DFT results

Within DFT (PBEsol), ScCu3In2O6 (P-3m1) is found to have a softest optical mode frequency at q = 0 (negative if unstable) of 30.50 1/cm.
Au2SrBa3O4Br2 (No. 8) was studied in DFT (r2SCAN), where its softest optical mode frequency at q = 0 (negative if unstable) equals 41.16 1/cm, its average high-frequency dielectric constant equals 3.620 and its static refractive index n(0) averaged over directions equals 1.903.
Within DFT (r2SCAN), dimolybdenum nitride (Mo2N) (No. 162) is found to have a softest optical mode frequency at q = 0 (negative if unstable) of 136.6 1/cm.
Within HISS, TiSn (P63/mmc) is found to have a softest optical mode frequency at q = 0 (negative if unstable) of 126.8 1/cm.
Within WC, SrLiNaBr4 (No. 8) is found to have a softest optical mode frequency at q = 0 (negative if unstable) of 35.96 1/cm.
SnSi7C8 (No. 115) was studied in DFT (r2SCAN), where its softest optical mode frequency at q = 0 (negative if unstable) equals 113.0 1/cm, its lattice thermal conductivity at 300 K, averaged over x, y and z equals 168.8 W/(m·K), its κ_L perpendicular to c at 300 K equals 216.3 W/(m·K), its c-axis component of the lattice thermal conductivity tensor at 300 K equals 73.87 W/(m·K) and its mean κ_lat of the monoisotopic crystal at T = 300 K equals 205.1 W/(m·K).
Au4Cd2Sn3BiSb2 (I-42m) was studied in MACE-MPA-0 (machine-learned potential), where its softest optical mode frequency at q = 0 (negative if unstable) equals 32.26 1/cm.
Within DFT (r2SCAN), CuFr5O2Po (No. 123) (uniaxial [110] strain of +1.5%, laterally clamped) is found to have a softest optical mode frequency at q = 0 (negative if unstable) of 25.70 1/cm.
Within DFT (PBEsol), In2Te (No. 63) is found to have a softest optical mode frequency at q = 0 (negative if unstable) of 16.56 1/cm.
Ca2BiSb2 (Immm) (+2.4% biaxial strain in the (100) plane, other dimensions held) was studied in DFT (PBEsol), where its softest optical mode frequency at q = 0 (negative if unstable) equals 51.10 1/cm.
In4ZnCdO8 (No. 160) was studied in MACE-MPA-0 (machine-learned potential), where its softest optical mode frequency at q = 0 (negative if unstable) equals 76.90 1/cm.
Within rVV10, Ge2TeSe6 (No. 12) (with the lattice vectors of Sn2TeSe6) is found to have a softest optical mode frequency at q = 0 (negative if unstable) of 40.28 1/cm.